Calculations on monoclinic PtCu$_3$(010) surface (space group C2/m) (d$_{slab}$ = 8.1 Å) with PBEsol (remark: doubtful) yield an average DOS within approximately ±0.2 eV of the Fermi level of 0.273 states/eV per atom. Calculations on a (110) film of GaCo (about 12 Å thick, with Ti for the outermost Ga) with revPBE yield an average DOS within approximately ±0.2 eV of the Fermi level of 0.837 states/eV per atom. Calculations on the (010) surface of Sc2Pt3Si2 (space group Pbam) (13.0 Å film) with PBEsol yield an average DOS within approximately ±0.2 eV of the Fermi level of 0.412 states/eV per atom. Calculations on a two-dimensional crystal of monoclinic HfVS$_4$ (space group P2/m) (number of layers: 2) with PBE+D3(BJ) yield an average DOS within approximately ±0.2 eV of the Fermi level of 0.453 states/eV per atom, a degree of spin polarisation around E$_F$ of 89.94 % and a largest on-site spin moment of 1.042 Bohr magnetons. Calculations on δ′-niobium nitride(10$\bar{1}$0) surface (d$_{slab}$ = 10.1 Å) with r²SCAN yield an average DOS within approximately ±0.2 eV of the Fermi level of 0.385 states/eV per atom. Calculations on a two-dimensional crystal of monoclinic MoReS$_4$ (space group Cm) (1 layer thick) with LDA yield an average DOS within approximately ±0.2 eV of the Fermi level of 0.507 states/eV per atom. Calculations on a (001)-oriented film of AuGa (slab thickness of about 13 Å) with PBE yield an average DOS within approximately ±0.2 eV of the Fermi level of 0.334 states/eV per atom. With PW91, we obtain for monoclinic AgS(010) surface (space group C2/c) (d$_{slab}$ = 8.5 Å) an average DOS within approximately ±0.2 eV of the Fermi level of 0.711 states/eV per atom. Calculations on tetragonal Ni$_2$TlS$_2$(100) surface (space group I4/mmm) (d$_{slab}$ = 5.6 Å) with LDA yield an average DOS within approximately ±0.2 eV of the Fermi level of 0.859 states/eV per atom. With PBE, we obtain for rhombohedral Sn$_2$CGe (space group R3m) an average DOS within approximately ±0.2 eV of the Fermi level of 0.180 states/eV per atom and a mean Fermi velocity ⟨v$_F$⟩ of 4.428 10⁵ m/s. Calculations on orthorhombic ordered NbAs$_{0.5}$P$_{0.5}$ (space group Imm2) with RPBE (remark: doubtful) yield an average DOS within approximately ±0.2 eV of the Fermi level of 0.174 states/eV per atom and a mean Fermi velocity ⟨v$_F$⟩ of 3.149 10⁵ m/s. Calculations on hexagonal tungsten mononitride(11$\bar{2}$0) surface (space group P$\bar{6}$m2) (d$_{slab}$ = 8.6 Å) with PBE yield an average DOS within approximately ±0.2 eV of the Fermi level of 0.520 states/eV per atom. Calculations on the (010) surface of C54 TiSi2 (space group Fddd) (6.1 Å film) with PBE yield an average DOS within approximately ±0.2 eV of the Fermi level of 0.590 states/eV per atom. Calculations on tetragonal Cu$_2$As(001) surface (space group P4/nmm) (d$_{slab}$ = 11.9 Å) with revPBE yield an average DOS within approximately ±0.2 eV of the Fermi level of 0.420 states/eV per atom. Calculations on a (100)-oriented film of CaBGeP (roughly 8 angstroms thick, using the ordered phase's crystallographic axes, outermost germanium atoms replaced by silicon) with LDA yield an average DOS within approximately ±0.2 eV of the Fermi level of 0.253 states/eV per atom. With PBE, we obtain for orthorhombic VTiO$_4$ (space group Cmmm) an average DOS within approximately ±0.2 eV of the Fermi level of 0.459 states/eV per atom, a degree of spin polarisation around E$_F$ of 99.82 % and a largest on-site spin moment of 1.062 Bohr magnetons.